Calculated properties

Ni3CuO (Pm-3m) was studied in GGA-PBEsol, where its compression modulus equals 201 GPa.
MoCrSb4 (Cm) (+2.4% biaxial strain in the (001) plane) was studied in PET-OMat-S (machine-learned potential), where its V/N equals 21.8 Å³/atom.
ScPd6Bi (P4/mmm) was studied in SevenNet-l3i5 (machine-learned potential), where its V/N equals 17.0 Å³/atom.
B4P3As (#160) was studied in DD-RSH-CAM, where its calculated smallest valence-to-conduction band gap at the same k-point equals 3.733 eV.
NaNbSe2 (#187) was studied in MACE-MPA-0 (machine-learned potential), where its elastic tensor component C44 equals 33.81 GPa, its Poisson's ratio (Hill) equals 0.255, its longitudinal wave speed cL in a polycrystal equals 4.858 km s⁻¹, its transverse acoustic velocity vT in polycrystalline form equals 2.786 km s⁻¹ and its Debye temperature from elastic constants equals 333.9 K.
Within r²SCAN, Tl2MnSnTe4 (#121) (-1% (001) biaxial strain) is found to have an ε⊥ (normal to the (001) plane) of 0.527 %.
Within r²SCAN, ordered In0.25Sc0.75N (#160) (+1.2% (0001) biaxial strain) is found to have a V/N of 15.0 Å³/atom.
Within WC, ScAuSn (#189) is found to have a DOS near EF (about ±0.2 eV) of 0.560 states/eV per atom.
Na2Sb2SeS3 (#6) was studied in GGA-PBEsol, where its V/N equals 23.1 Å³/atom.
Ca3MgC4N8 (#166) was studied in GGA-PBEsol (remark: without LO-TO splitting), where its highest optical phonon frequency at Γ equals 2076 1/cm.
Within GGA-PBEsol, Sc2Ge2S7 (C2/m) is found to have a conduction-band effective mass of 0.25 m0.
Within GGA-PBEsol, La5Ge4 (#12) is found to have a DOS near EF (about ±0.2 eV) of 0.782 states/eV per atom.
Within HSE, Sc4Al3N7 (R3m) is found to have a conduction-band effective mass of 0.40 m0.
Within DD-RSH-CAM, C14H20MnN2O10 (P-1) is found to have a calculated bandgap energy of 6.54 eV.
Within HSE06+D3(BJ), C4H8N12Se6 (#14) (remark: doubtful: the gap is so narrow that the bands may be inverted) is found to have a conduction-band effective mass of 0.90 m0.
Ti3V3MoCo (#146) was studied in r²SCAN, where its density equals 6.540 g/cm³ and its avg. NN distance rNN equals 2.415 Å.